{"formula": "the aqueous conversion of [Ce(HSO4)(H2O)8]³⁺ (tricapped trigonal prismatic, singlet, ligand bound by 1 sulfuryl O, protonated at sulfuryl O) to [Ce(HSO4)(H2O)7]³⁺ (square antiprismatic, singlet, ligand bound by 1 sulfuryl O, protonated at sulfuryl O)", "case": "balanced by liquid water; ligand, in any protonation state: sulfate", "xc": "r2SCAN-D4/SMD//B3LYP-D4 with no outer waters", "remark": "not checked against measurements", "standard free energy change ΔG° at 25 °C [kJ mol⁻¹]": -7.9}
{"formula": "interstitial O in a stack of amorphous HfO2 and amorphous SiO2 between TiN(001) electrodes with 1.7 more O per nm²", "case": "9.4 Å from the electrode's outer plane at interface 1 (with the amorphous HfO2) and 2.8 Å from the boundary between the oxides, in the amorphous HfO2, 8.6×10¹³ per cm²", "xc": "LAK", "remark": "one site in one model; includes another atom's leaving its site; the charge is unsure", "defect charge state in electronic equilibrium with the electrode [e]": -2}
{"formula": "a-InGaZnO4", "case": "O atom (bonded to 2 In, 1 Ga and 1 Zn; 2.52 Å from the defect) at an O vacancy holding one H (charge -1; as H on metal; the missing O was bonded to 1 In, 2 Ga and 1 Zn; nearest metals Zn at 1.9 Å, Ga at 1.9 Å, In at 2.5 Å, Ga at 2.9 Å and Ga at 3.1 Å)", "xc": "HSE06 on r2SCAN geometries", "remark": "such values missed their lab check; a learned potential made the glass; it may ionize in a larger cell; metals trap two of the electrons, and in HSE06 such forms are almost never as stable as charge +1; includes a lasting rearrangement of the glass", "¹⁷O QCC (C_Q) [MHz]": 5.42}
{"formula": "superlattice of alternating (111) layers of perovskite BaTiO3 and BaZrO3", "case": "3 and 1 cation planes in turn, stress-free, space group Cm, pseudocubic axes a ≤ b ≤ c", "xc": "DFT (LDA)", "remark": "the same calculation in r2SCAN+rVV10 missed its lab check; functionals give different space groups; the cell is polar, so this may be a frozen ferroelectric's response", "soft-mode wavenumber along a [cm^-1]": 64, "b-axis soft-mode frequency [cm^-1]": 64, "soft-mode wavenumber along c [cm^-1]": 139, "relative contribution of the soft mode to the lattice dielectric constant along a": 0.70, "relative contribution of the soft mode to the lattice dielectric constant along b": 0.70, "fractional soft-mode contribution to ε_ion along c": 0.68}
{"formula": "intermediate in the aqueous cleavage of the Si-H bond of Si(SiH3)2F-H (a cluster model of silicon) by water (helped by NH3)", "case": "3 further explicit waters, etchant at 1 mol/L, associative path; at this point: adduct", "xc": "B3LYP-D4/C-PCM", "Si–H(leaving group) distance [Å]": 1.490, "new Si–O bond length [Å]": 1.803, "bond angle between the newly attached and departing groups [degrees]": 95}
{"formula": "AlNi3", "sg": "Pm-3m", "case": "V_Ni–S complex, S next to 8 Ni and 4 Al, including the vacancy's formation, S taken from S2 gas, removed Ni referred to the pure element", "xc": "DFT (r2SCAN)", "remark": "not checked against measurements; run without spin, though r2SCAN would give the crystal moments", "E_sol (no ZPE) [eV]": -0.27, "solution energy E_sol including zero-point energy [eV]": -0.26}
{"formula": "an intermediate of the gas-phase silylation Mo(N(CH3)2)4 + SiH2Cl2 → Mo(N(CH3)2)3(SiHCl2) + HN(CH3)2", "case": "singlet, whose only reacting bonds are the old Mo-N and the new H-N", "xc": "r2SCAN-D4//ωB97X-D3(BJ)", "remark": "not checked against measurements", "ΔH_298 with respect to the isolated reactants [kJ mol⁻¹]": 86.6}
{"formula": "Si–H bond cleavage in the silicon cluster model Si(SiH3)3-H by HF2⁻ in aqueous solution", "case": "1 further explicit water, etchant at 1 mol/L, associative path", "xc": "DLPNO-CCSD(T)/CBS//B3LYP-D4 plus ωB97M-V/SMD solvation", "remark": "this method missed its lab check; the change with temperature is unreliable; rough, as its top isn't a saddle; with so few waters the barrier may be far off", "log10 of the Eyring rate constant per bond (s⁻¹) at 80 °C and 1 M etchant": -3.4}
{"formula": "substitutional Rh at a top-layer Si site of the Si-terminated ZrSi2(021) surface", "case": "axes c < a < b", "xc": "BEEF-vdW on rescaled rev-vdW-DF2 geometries", "remark": "the same calculation in rev-vdW-DF2 missed its lab check on pure metals", "formation energy of substitutional Rh on the Si site (referenced to the elemental solids) [eV]": 0.31, "energy of the impurity at this site relative to the same kind of site 5.6 Å deep (negative means more stable here) [eV]": -0.65}
{"formula": "Ir", "sg": "Fm-3m", "case": "Ar trapped at a vacancy, Ar next to 12 Ir", "xc": "DFT (r2SCAN)", "remark": "not checked against measurements; the small cell strains the interstitial, raising its energy", "ZPE-uncorrected E_bind(Ar_i–vacancy) with attraction taken as positive [eV]": 8.81, "interstitial Ar–vacancy binding energy including zero-point energy (positive = attractive) [eV]": 8.86}
{"formula": "the reaction HCl* → Cl* + H* on Si-terminated NiSi2(111) precovered with 10.4 Si per nm²", "case": "1.15 nm² cell", "xc": "RPBE//rev-vdW-DF2", "remark": "not checked against measurements", "ΔE_rxn (species adsorbed separately) [eV]": -1.66}
{"formula": "wurtzite ZnO(0001) with a bridging hydroxyl coverage of 5.6 OH/nm²", "case": "reaction O-SnMe3* + H2O → O-SnMe2(OH)* + CH4 (co-reactant's ligand exchange; following O-H* + SnMe4 → O-SnMe3* + CH4; the grafted Sn is bonded to one O of the surface), 1.08 nm² cell", "xc": "r2SCAN+rVV10", "remark": "the polar slab has an unscreened field", "bond distance of the new Sn-O bond in the product state [Å]": 2.01, "bond distance of the new H-O bond in the product state [Å]": 0.97}